DFT results

| compound | space group | case | functional | DOS within ~0.2 eV of E$_{F}$ [states/eV per atom] |
|---|---|---|---|---|
| LaAg2SnGe | I4mm | (100) surface, 8.8 Å film | r2SCAN | 0.459 |